Compound & Space group & Method & Blueshift of the highest-frequency Raman-active mode under 1% linear compression [cm-1] \\
\hline
titanium tungsten silicide (TiW$_4$Si$_3$) & #140 & r²SCAN & 22.6 \\